Computed values

crystal & space group & theory & E$_{exf}$ [meV/Å²] & energy of exfoliation [meV/atom] & exfoliation energy from a more stable stacking [meV/Å²] & monolayer density of states at the Fermi level [per eV per atom] & VB–CB overlap (monolayer) [eV] \\
\hline
Zn2In2S5 & R3m & r²SCAN+rVV10 & 53.0 & 76 & 55.3 & 0.13 & 0.26 \\